formula & space group & theory & result \\
\hline
YZn2Ge2 & Cmcm & r2SCAN meta-GGA & ρλ product along the least favorable axis 30.7 ×10⁻¹⁶ Ω m² \\
Sc4CuZn2Al & R-3m & r2SCAN meta-GGA & elastic tensor component C11 163 GPa; elastic tensor component C12 57.2 GPa; elastic tensor component C13 33.8 GPa; elastic tensor component C33 187 GPa; elastic tensor component C44 43.4 GPa; elastic tensor component C14 -21.7 GPa \\
Ti3Rh2 & P4/mmm & r2SCAN meta-GGA & L* (CIELAB colour) 73; CIELAB a* (+ red, − green) 3; b* -1; CIELAB chroma C* 3 \\
ordered Mg2In0.5Ga2.5 & P4/mmm & r2SCAN meta-GGA & ε_2^inter(3 eV) 6.9; ε_2^inter(5 eV) 1.8 \\
La2Pd3Sn4Ge & P-4m2 & r2SCAN meta-GGA & E_form -0.7 eV atom⁻¹ \\
TaMnRuAl & P4mm & r2SCAN meta-GGA & ħω_p 2.61 eV; rms electron group velocity at E_F 3.01 ×10⁵ m/s; product of electrical resistivity ρ and carrier mean free path λ 23.1 ×10⁻¹⁶ Ω m²; ω_p,min 1.40 eV; plasma frequency along the direction where it is highest 3.05 eV; best-axis ρλ 17.3 ×10⁻¹⁶ Ω m² \\
Dy2Te4SO14 & P-1 & r2SCAN meta-GGA & effective mass of electrons at an angle of 10° to [01−1] 1.5 m0; effective mass of electrons at an angle of 16° to [111] 2.5 m0; CB effective mass m_e* at 24° from the a* direction 6.8 m0 \\
Ba2Pt4Sb3As & P-4m2 & r2SCAN meta-GGA & V_zz at the Ba nucleus 0.82 ×10²¹ V/m²; η of the EFG at Ba 0.80; magnitude of the Ba quadrupole coupling constant 4.71 MHz; Ba NQR frequency ν_NQR (highest line) 2.59 MHz; V_zz at the As nucleus -11.0 ×10²¹ V/m²; η of the EFG at As 0.00 \\